Computed values

Crystal; Space group; System; Method; Remark; Result
Hf3Co2Ni2Si5; Pmm2; -; SevenNet-l3i5 (machine-learned potential); -; bulk elastic modulus 154 GPa
PbBiSe2F; P4/nmm; -; AM05; -; electron effective mass 0.18 m_e
SrAg6Si2; P4/mmm; -; PET-OMAD-S (machine-learned potential); without LO-TO splitting; maximum zone-center phonon frequency (no LO-TO splitting) 361 cm-1
MnFeCo4Ga2; P4/mmm; -; LDA; -; formation energy per atom -0.23 eV atom⁻¹
MgTiNi4; F-43m; cell parameters taken from MgZrNi4; PBEsol; -; bulk elastic modulus 134 GPa
ZrNbGe2; P-6m2; under an applied pressure of 5 GPa; MACE-MPA-0 (machine-learned potential); -; mean atomic volume 18.5 A^3/atom
Sc5Au3; P4/mmm; -; r²SCAN; -; "elastic modulus C33 98.19 GPa; elastic modulus C44 51.38 GPa; VRH Poisson's ratio 0.318; polycrystalline P-wave velocity 4.042 km/s; isotropic aggregate V_S 2.086 km/s; Debye temperature from elastic wave velocities 251.9 K"
In5GaN2As4; Cm; biaxial ε_∥ = -1%, (010) plane; r²SCAN; -; "unit-cell edge length a 20.66 angstrom; unit cell dimension b 4.008 angstrom; unit-cell parameter c 6.943 angstrom; mass density 5.953 g/cm3; average nearest-neighbor distance ⟨d_NN⟩ 2.319 angstrom; minimum first-shell distance around As 2.517 angstrom"
In2Ga2PSb3; P3m1; at 4 GPa; OFR2; -; mean atomic volume 27.3 A^3/atom
PuSn3; Pm-3m; -; PBEsol+SOC; not the ground state; net magnetization 1.20 μ_B/atom
Hf3TiS8; -; sheet, +1.5% biaxial strain in its plane; PBEsol; -; E_vac − E_VBM 6.26 eV
SrMg3PbN4; Cm; +1.5% uniaxial strain parallel to [001]; r²SCAN; -; electron effective mass 0.17 m_e
Ni3CuAl6; P3m1; -; SevenNet-0 (machine-learned potential); -; lowest ω_opt(Γ) (< 0 if imaginary) 73.47 cm-1
SrAg2Si2; I4/mmm; biaxial ε_∥ = +2%, (001) plane; r²SCAN; -; strain along the (001) plane normal -1.705 %
chalcopyrite-type zinc tin phosphide; -; -; MGGAC; -; median energy of optical excitations 4.972 eV
Bi8Te3; R-3m; -2% uniaxial strain parallel to [0001]; SCAN+rVV10; -; mean atomic volume 33.8 A^3/atom
Si2C3; Imm2; at 3 GPa; r²SCAN+rVV10; -; "longest C bond length in the first coordination shell 1.789 angstrom; volumetric strain -3.495 %"
B2Al10AsP7Sb4; Cm; -; SevenNet-0 (machine-learned potential); -; bulk elastic modulus 66 GPa
La2Zn5Al3; P-4m2; under an applied pressure of 3 GPa; PBEsol; doubtful; average DOS within approximately ±0.2 eV of the Fermi level 0.386 states/eV per atom
Pb2Hf2ZrO8; C2/m; under an applied pressure of 5 GPa; r²SCAN; -; "orientationally averaged effective hole mass (harmonic average) 0.752 m_e; median energy of optical excitations 7.637 eV"
Ge3SeTe2; P-3m1; -; HSE06; -; calculated E_g^dir 0.533 eV
HfPd2In; P4/mmm; -; r²SCAN+SOC; -; mean atomic volume 18.1 A^3/atom
Nb5Mo4Fe; P4/mmm; -; r²SCAN; -; mean atomic volume 16.3 A^3/atom
Pd3Pt2Ni3; R3m; -; PET-OMat-S (machine-learned potential); -; bulk elastic modulus 192 GPa